Simulation summary

r2SCAN's bands fitted to HSE06's (with spin-orbit coupling) run on triclinic Ga2BiGe4SbTe12 (space group P1), temperature: 600, bands: hse06, carriers: holes, doping: 19 finished: band gap of the bands used, in HSE06 with spin-orbit coupling = 0.75 eV
r2SCAN+U run on monoclinic copper magnesium titanium oxide Cu2MgTiO4 (space group P2/m) (remark: without LO-TO splitting) finished: highest zone-center phonon frequency = 729 cm-1
DFT (PBEsol) run on hexagonal Mo4N3H(11-20) (space group P6_3/mmc) finished: work function = 4.41 eV
r2SCAN+D4 run on Nb2CSe2 (space group P-3m1) finished: bulk modulus = 65 GPa
hybrid DFT (HSE06) run on rhombohedral neodymium tungsten oxide Nd6WO12 (space group R-3) (remark: 4f levels left out) finished: theoretical least direct gap = 4.46 eV
r2SCAN's bands fitted to HSE06's (with spin-orbit coupling) run on MgCdTe4 (space group R-3), temperature: 900, bands: hse06, carriers: electrons, doping: 19 finished: band gap of the bands used, in HSE06 with spin-orbit coupling = 1.34 eV
r2SCAN+rVV10 run on trigonal WB2S4 (space group P3) finished: volume = 16.2 Å³/atom
r2SCAN+rVV10 run on Bi7Te (space group C2/m) finished: net magnetic moment = 0.00 μB/atom
r2SCAN+rVV10 run on InGe3SbTe5 (space group R3m) finished: volume = 28.6 Å³/atom
AMSET without the carriers' screening of phonons (r2SCAN's bands fitted to HSE06's, with spin-orbit coupling) run on orthorhombic Cd2SbAs (space group Pca2_1), temperature: 600, bands: hse06, carriers: holes, doping: 19 finished: mobility of holes at 600 K by AMSET = 85 cm²/(V s), mobility of holes at 600 K by AMSET along the second-best axis = 81 cm²/(V s), share of polar phonons in the pure crystal's scattering of holes at 600 K = 97 %, rate at which polar phonons scatter holes in the pure crystal at 600 K = 57.4 per ps, mobility with 10¹⁹ holes per cm³ at 600 K by AMSET = 77 cm²/(V s), conductivity with 10¹⁹ holes per cm³ at 600 K by AMSET = 124 S/cm
r2SCAN+rVV10 run on rhombohedral lithium tin telluride Li2Sn2Te3 (space group R-3m) finished: formation energy = -0.63 eV/atom
r2SCAN, from the Fermi surface run on hexagonal Pr-Os-Cd compound Pr23Os7Cd4 (space group P6_3mc) finished: mean plasma frequency = 0.87 eV